Simulation summary

gaseous SiN, name: silicon mononitride by PBE0-D3(BJ)//ωB97X-D3(BJ) (remark: not checked against measurements) → vertical ionization potential 10.18 eV, electron affinity at the fixed neutral geometry 2.80 eV, negative-ion vertical detachment energy 2.78 eV
gaseous Rh(PH3), name: (phosphine)rhodium by PBE0-D3(BJ)//ωB97X-D3(BJ) (remark: not checked against measurements) → vertical ionization potential 6.96 eV, adiabatic ionization energy 6.80 eV, electron affinity at the fixed neutral geometry 0.30 eV
gaseous SiHBrI2, name: bromodiiodosilane by ωB97M-V//ωB97X-D3(BJ) → vertical ionization potential 9.68 eV
gaseous LaH, name: lanthanum monohydride by ωB97M-V//ωB97X-D3(BJ) (remark: not checked against measurements; spin-contaminated; not a one-electron transition, so may not be a spectrum's first strong band) → vertical ionization potential 5.50 eV